First-principles data

## RaCrF6 in C2/m, No. 12
r²SCAN+U results
ΔH_f: -3.33 eV per atom